Simulation summary

When a surface Zn atom (bonded to 4 O; 1.2 Å below the adsorbate-free surface's top heavy atom; one of 2 alike) beside the adsorbed product of the step O-H* + ZnEt2 → O-ZnEt* + C2H6 on (0001) face of wurtzite-structure ZnO after hydroxylation, carrying 5.6 OH bridges per nm² (surface concentration Γ = 0.92 nm⁻²) is calculated with r2SCAN on r2SCAN+rVV10 geometries (remark: the slab has an unscreened polarization field; the product may have lower forms), the ground-state QTAIM charge of Zn is 1.28 e, the final-state Bader charge of Zn, including the core-hole charge is 1.83 e and the CLS_max − CLS_min for Zn 2p3/2 over like atoms (initial state) is 0.30 eV.